DFT results

Crystal; Space group; Functional; Result
triclinic CoLa₂O₅; P1; r2SCAN+U; "electron DOS mass m_de 2.4 m₀; N_c at room temperature 9.3e+19 cm^-3; separation between the lowest conduction band and the next one of the same spin 0.03 eV; hole eff. mass 5.7 m₀; DOS effective mass m*_DOS (holes) 6.7 m₀; effective density of states in the valence band at room temperature 4.4e+20 cm^-3"
hexagonal NpCsSe₂; P6₃/mmc; r2SCAN+rVV10; "electron DOS mass m_de 0.70 m₀; N_c at room temperature 1.5e+19 cm^-3; separation between the lowest conduction band and the next one of the same spin 0.22 eV; spin splitting between the conduction band edges 0.42 eV; hole eff. mass 1.3 m₀; DOS effective mass m*_DOS (holes) 0.89 m₀"
monoclinic C₇H₂F₄N₂O; P2₁/c; r2SCAN+rVV10; "electron DOS mass m_de 0.71 m₀; N_c at room temperature 1.5e+19 cm^-3; gap to the next-higher conduction band 0.46 eV; hole eff. mass 6.4 m₀; DOS effective mass m*_DOS (holes) 8.5 m₀; effective density of states in the valence band at room temperature 6.3e+20 cm^-3"
C15H17ClCuN2O2; P-1; r2SCAN+rVV10; "electron DOS mass m_de 16 m₀; N_c at room temperature 1.6e+21 cm^-3; separation between the lowest conduction band and the next one of the same spin 0.77 eV; hole eff. mass 27 m₀; DOS effective mass m*_DOS (holes) 14 m₀; effective density of states in the valence band at room temperature 1.4e+21 cm^-3"